We ran OFR2 on CuAgAu2Ga4O8 (C2/m) (remark: doubtful: it includes the strain energy of another functional's geometry) and found that its enthalpy of mixing ΔH_mix from the R-3m end members AgAu3Ga4O8 and Cu3AgGa4O8 is 1.203 meV per atom.